## CH₃CH₂I* → C₂H₅* + I* on Ir(111) at a MeCp precoverage of 1.9 nm⁻², supercell area of 1.61 nm²
harmonic transition-state theory on r2SCAN+rVV10//rev-vdW-DF2 results
remark: the same calculation in rev-vdW-DF2 missed its lab check on clean surfaces' barriers; further bonds break past the saddle
log₁₀ of the forward rate constant kf (s⁻¹) at 200 °C: 9.8
log₁₀ of the forward rate constant kf (s⁻¹) at 300 °C: 10.4
log₁₀ of the forward rate constant kf (s⁻¹) at 400 °C: 10.7
log10 of the reverse rate constant in s⁻¹ at 300 °C, per site at unit coverages: -1.9

## N on O's site near the interface of amorphous Al2O3 on amorphous InGa3Zn2O8, 6.3 Å into the amorphous InGa3Zn2O8 from interface 1, at a site bonded to 1 Ga + 2 In + 1 Zn
TASK results
remark: one site in one model; not converged with the cell's size; the same calculation in HSE06 missed its lab check
effective electron correlation energy, U_eff, of the defect in charge state 0: 0.27 eV

## m-zirconium oxide, Se substituting for O, charge +1, spin 1/2, on the O site with 3 Zr at a mean 2.09 Å, about C1 symmetry, nucleus: O with 4 Zr at 2.18 to 2.28 Å, 2.85 Å from the atom with the most spin
hybrid DFT (HSE06) results
remark: this charge is never the stable one
¹⁷O HFC principal value Aii (lowest in magnitude): -15.8 MHz
principal component of A(¹⁷O) with the second-largest magnitude: -15.9 MHz
¹⁷O A-tensor eigenvalue of largest magnitude: -42.2 MHz
core contribution to the ¹⁷O Fermi contact term: 7.18 MHz

## hydrogen-terminated 4H-SiC(0001) with one Si-H bond per top-layer Si atom, etch step (*C)SiF3 + HF(g) + H2O(g) → *CH + H2O(g) + SiF4(g) (HF breaking the last Si-C back bond, with H2O as the proton's relay; once the site has reacted with 2 HF), cell area 0.98 nm²
r2SCAN+rVV10 results
remark: may include the relief of strain in an etched pit; on the hexagonally stacked one of this polytype's two terraces
slab HOMO energy vs. vacuum after reaction, with any gas-phase product removed: -6.03 eV
lowest unoccupied orbital energy ε_LUMO of the slab relative to E_vac (post-step, any volatile product removed): -3.24 eV
change in supercell dipole along the outward surface normal, from the pre-reaction surface to the post-reaction surface free of gaseous products: 0.24 e Å